Calculated properties

crystal & symmetry & system & functional & remark & net spin magnetisation per cell [Bohr magnetons] & maximum atom-resolved spin moment [Bohr magnetons] \\
\hline
alpha-nickel(II) molybdate & - & molybdenum-site selenium (SeMo) (site 2 of 2), 1 in every 4 substituted & r²SCAN & - & 8 & 1.689 \\
anticotunnite dilithium oxide & - & oxygen-site phosphorus (PO), doped with 6.25% phosphorus & PBEsol & - & 1 & 0.364 \\
trigonal CsFeO8S2 & #147 & neutral oxygen vacancy (VO) (2-fold site), 36-atom host supercell & r²SCAN & not the ground state & 15 & 4.070 \\
KZn2BO3Br2 & R32 & As substituting for O, 1 in 12 & PBEsol & - & 1 & 0.221 \\